First-principles data

| crystal | space group | system | measured | theory | remark | result |
|---|---|---|---|---|---|---|
| YB4 | #127 | - | density 4.356 g/cm³ (X-ray density) | r2SCAN+rVV10 | - | ρ 4.35 g/cm^3; cohesive energy of the solid 6.58 eV/atom; total density of states (TDOS) at E_F 0.099 per eV per atom |
| In8Mg7CuF40 | #2 | - | - | r2SCAN | the magnetic order is undecided | max. atomic moment 0.80 μ_B; magnetization 0.02 T; magnetic energy difference ΔE = E_other − E_FM (lowest-energy other order) 0.0 meV per magnetic atom |
| Sc3Sb2Se | #71 | - | - | r2SCAN+rVV10 | metallic, and in good metals electrons carry most of the heat | average sound velocity v_m 3.25 km s⁻¹; maximum speed of sound in any direction 5.79 km s⁻¹; min. single-crystal sound speed (all directions) 2.47 km s⁻¹; longitudinal acoustic impedance of the polycrystalline aggregate 27.5 MRayl; amorphous limit of the lattice thermal conductivity at 300 K from the Cahill model 0.69 W/(m K) |
| VSc17B36 | #166 | - | - | r2SCAN | - | modulus of elasticity in shear 208 GPa; Young's modulus of elasticity 462 GPa |
| Ba2V3O9 | P21 | - | - | r2SCAN+U | - | calculated direct gap E_g^dir 1.71 eV |
| RuGdO4 | #15 | - | - | r2SCAN+rVV10 | - | ρ 7.34 g/cm^3; E_compound − E_competing phases 50 meV per atom; cohesive energy of the solid 5.98 eV/atom |
| Ni6Ca2As5 | #139 | - | - | r2SCAN | - | ρ 6.62 g/cm^3; E_compound − E_competing phases 30 meV per atom; cohesive energy of the solid 4.17 eV/atom; total density of states (TDOS) at E_F 0.61 per eV per atom |
| CoCs2O3 | #64 | - | - | r2SCAN+U | - | formation energy -1.40 eV/atom |
| GaHf4N2 (130) surface | #63 | - | - | r2SCAN | - | electron work function 3.75 eV |
| AlMnY (031) surface | #74 | - | - | r2SCAN | - | surface energy per unit area 1.46 J m⁻² |
| CdPd2Si | #63 | - | - | r2SCAN | - | magnetic moment per atom 0.00 μB per atom |
| VMnCo4Si2 | R-3m | - | - | r2SCAN | - | ρ 7.46 g/cm^3; E_compound − E_competing phases 8 meV per atom; cohesive energy of the solid 5.01 eV/atom; total density of states (TDOS) at E_F 0.43 per eV per atom |
| LaBiO4 | P21/c | (11-1) surface | - | r2SCAN+rVV10 | - | surface energy per unit area 0.97 J m⁻² |
| NbGeSb | #129 | - | - | r2SCAN+rVV10 | - | magnetic moment per atom 0.00 μB per atom |
| GaCu2BO4 | #82 | - | - | HSEsol | - | calculated direct gap E_g^dir 1.79 eV; calculated electronic band gap E_g with SOC included 1.58 eV; ρ 5.92 g/cm^3 |
| Ti3ScN4 (01-18) surface | #166 | - | - | r2SCAN | - | electron work function 2.56 eV |
| NiNd2BaO5 | #71 | - | - | r2SCAN | 4f moments left out | magnetic moment per atom 0.00 μB per atom |
| Gd4Te7 | #3 | - | - | HSE06 | - | calculated band gap E_g 0.51 eV |
| YbB12 | #225 | - | - | r2SCAN+rVV10 | - | formation energy -0.24 eV/atom |
| SnSr2O4 | #138 | - | - | HSE06 | - | magnetic moment per atom 0.00 μB per atom |
| beta-VAgO3 | #8 | - | - | HSE06 | - | calculated band gap E_g 2.85 eV |
| V2Hf2C3 | #166 | rich: C | - | r2SCAN | - | surface formation energy of the most favourable termination of the easiest face at the C-rich extreme 1.83 J m⁻²; Φ (lowest-energy face, lowest-energy termination, C-rich limit) 3.99 eV |
| Fe5Ir | Cmmm | - | - | r2SCAN | - | modulus of elasticity in shear 81 GPa; Young's modulus of elasticity 215 GPa |
| BiBa2 | #139 | - | - | optB88-vdW | - | magnetic moment per atom 0.00 μB per atom |